First-principles data

[HSE06] monoclinic HfO2, copper–yttrium complex (Cu_i–Y_Hf), charge -1, spin 1/2, about C1 symmetry, nucleus: O with 4 Hf at 2.10 to 2.32 Å and 1 Cu at 2.19 Å, 2.19 Å from the atom with the most spin (remark: this charge is never the stable one): isotropic ¹⁷O hyperfine constant A_iso = -52.8 MHz, uniaxial hyperfine constant b of the oxygen-17 nucleus (A∥ = a + 2b) = -10.5 MHz, ¹⁷O quadrupole coupling constant = 1.35 MHz, nuclear quadrupole coupling asymmetry η = 0.42, net unpaired spin inside the atomic Voronoi polyhedron = 0.074 electrons, spin-up minus spin-down s occupation in the atom's PAW sphere = 0.006 electrons
[PBEsol on HSE06 geometries] Ga1 In1 O4 Zn1 (space group P2/m), substitutional tungsten impurity at the gallium site, Ga and Zn ordered in rows, charge +2, spin 1/2, about Cs symmetry, nucleus: O with 1 W at 1.93 Å and 3 In at 2.29 to 2.32 Å, 1.93 Å from the atom with the most spin (remark: sensitive to the k-mesh): isotropic ¹⁷O hyperfine constant A_iso = -6.38 MHz, uniaxial hyperfine constant b of the oxygen-17 nucleus (A∥ = a + 2b) = -6.79 MHz, ¹⁷O quadrupole coupling constant = 0.73 MHz, net unpaired spin inside the atomic Voronoi polyhedron = 0.053 electrons
[PBEsol on HSE06 geometries] Hf1 O4 Zr1 (space group Pc), substitutional sulfur impurity at the oxygen site, polar orthorhombic phase, Hf and Zr in alternate (001) planes, charge -1, spin 1/2, on the O site with 1 Hf and 2 Zr at a mean 2.11 Å, about C1 symmetry, nucleus: O with 2 Zr at 2.13 to 2.14 Å and 2 Hf at 2.15 to 2.20 Å, 2.13 Å from the atom with the most spin: isotropic ¹⁷O hyperfine constant A_iso = 2.13 MHz, uniaxial hyperfine constant b of the oxygen-17 nucleus (A∥ = a + 2b) = -4.83 MHz, ¹⁷O quadrupole coupling constant = -1.06 MHz, net unpaired spin inside the atomic Voronoi polyhedron = 0.065 electrons
[PBEsol on HSE06 geometries] β-Ga2O3, zinc–nitrogen complex (Zn_Ga–N_O), charge +3, spin 1/2, on the Ga site with 4 O at a mean 1.84 Å and the O site with 3 Ga at a mean 1.91 Å, about Cs symmetry, nucleus: O with 1 Zn at 1.92 Å and 3 Ga at 1.94 to 2.00 Å, 2.6 Å from the atom with the most spin: isotropic ¹⁷O hyperfine constant A_iso = -1.39 MHz, uniaxial hyperfine constant b of the oxygen-17 nucleus (A∥ = a + 2b) = -5.12 MHz, ¹⁷O quadrupole coupling constant = -1.61 MHz, net unpaired spin inside the atomic Voronoi polyhedron = 0.030 electrons
[r2SCAN on HSE06 geometries] α-quartz SiO2 (space group P3221), vacancy–sulfur complex (Vac_Si–S_O), charge +1, spin 1/2, about C1 symmetry, nucleus: O with 2 Si at 1.61 to 1.62 Å, 3.5 Å from the atom with the most spin (remark: this charge is never the stable one; in a test radical the isotropic part was over 25% off the all-electron value): isotropic ¹⁷O hyperfine constant A_iso = -8.27 MHz, uniaxial hyperfine constant b of the oxygen-17 nucleus (A∥ = a + 2b) = -1.08 MHz
[r2SCAN on HSE06 geometries] α-Al2O3 (space group R-3c), La on Al's site next to Y on Al's site, charge +1, spin 1/2, about C1 symmetry, nucleus: O with 2 Al at 1.88 to 1.95 Å, 1 O at 2.12 Å, 1 La at 2.20 Å and 1 Y at 2.26 Å, 2.12 Å from the atom with the most spin (remark: in a test radical the isotropic part was over 25% off the all-electron value): isotropic ¹⁷O hyperfine constant A_iso = -83.8 MHz, uniaxial hyperfine constant b of the oxygen-17 nucleus (A∥ = a + 2b) = -65.0 MHz
[HSE06] monoclinic ZrO2 (space group P21/c), silicon–magnesium complex (Si_Zr–Mg_Zr), charge -1, spin 1/2, about C1 symmetry, nucleus: O with 3 Zr at 2.09 to 2.17 Å, 2.71 Å from the atom with the most spin (remark: this charge is never the stable one): isotropic ¹⁷O hyperfine constant A_iso = -7.77 MHz, uniaxial hyperfine constant b of the oxygen-17 nucleus (A∥ = a + 2b) = -6.34 MHz, ¹⁷O quadrupole coupling constant = 1.19 MHz, nuclear quadrupole coupling asymmetry η = 0.83, net unpaired spin inside the atomic Voronoi polyhedron = 0.035 electrons, spin-up minus spin-down s occupation in the atom's PAW sphere = 0.001 electrons
[r2SCAN on HSE06 geometries] Mg1 O1 (space group Fm-3m), titanium–sodium complex (Ti_Mg–Na_Mg), charge -1, spin 1, about C2v symmetry, nucleus: O with 6 Mg at 2.10 to 2.11 Å, 4.69 Å from the atom with the most spin, mean of 4 alike (remark: in a test radical the isotropic part was over 25% off the all-electron value): isotropic ¹⁷O hyperfine constant A_iso = -0.51 MHz, uniaxial hyperfine constant b of the oxygen-17 nucleus (A∥ = a + 2b) = -0.13 MHz
[r2SCAN on HSE06 geometries] cubic Y2O3 (space group Ia-3), Al on Y's site next to N on O's site, charge +2, spin 1/2, on the Y site with 6 O at a mean 2.28 Å, about C1 symmetry, nucleus: O with 1 N at 1.39 Å and 3 Y at 2.27 to 2.54 Å, 1.39 Å from the atom with the most spin (remark: in a test radical the isotropic part was over 25% off the all-electron value): isotropic ¹⁷O hyperfine constant A_iso = -31.1 MHz, uniaxial hyperfine constant b of the oxygen-17 nucleus (A∥ = a + 2b) = -31.6 MHz
[r2SCAN on HSE06 geometries] cassiterite (SnO2), substitutional platinum impurity at the tin site, charge +1, spin 1/2, about D2h symmetry, nucleus: O with 1 Pt at 2.00 Å and 2 Sn at 2.08 to 2.11 Å, 2.0 Å from the atom with the most spin, mean of 4 alike (remark: in a test radical the isotropic part was over 25% off the all-electron value): isotropic ¹⁷O hyperfine constant A_iso = -4.87 MHz, uniaxial hyperfine constant b of the oxygen-17 nucleus (A∥ = a + 2b) = -7.05 MHz
[PBEsol on HSE06 geometries] A-type La2O3, silicon–nitrogen complex (Si_La–N_O), charge +1, spin 1/2, on the O site with 6 La at a mean 2.73 Å, about Cs symmetry, nucleus: O with 4 La at 2.33 to 2.41 Å, 3.0 Å from the atom with the most spin, mean of 2 alike (remark: this charge is never the stable one): isotropic ¹⁷O hyperfine constant A_iso = 0.05 MHz, uniaxial hyperfine constant b of the oxygen-17 nucleus (A∥ = a + 2b) = -1.06 MHz, ¹⁷O quadrupole coupling constant = 0.30 MHz, net unpaired spin inside the atomic Voronoi polyhedron = 0.006 electrons
[DD-PBE0 on HSE06 geometries] rutile GeO2, substitutional cadmium impurity at the germanium site, charge -1, spin 1/2, about D2h symmetry, nucleus: O with 3 Ge at 1.87 to 1.90 Å, 4.46 Å from the atom with the most spin, mean of 8 alike: isotropic ¹⁷O hyperfine constant A_iso = -1.55 MHz, uniaxial hyperfine constant b of the oxygen-17 nucleus (A∥ = a + 2b) = -2.20 MHz, ¹⁷O quadrupole coupling constant = 7.97 MHz, net unpaired spin inside the atomic Voronoi polyhedron = 0.011 electrons